copper (space group Fm-3m), solute element Mo at the (111)-oriented free surface, molybdenum adatom in a threefold fcc hollow of the terrace, coverage of one atom per 7.6 Å of step, on unreconstructed vicinal (332) with terraces of width 11.7 Å and close-packed B steps exposing triangular microfacets by DFT-PBEsol → magnetic moment of Mo 3.4 μB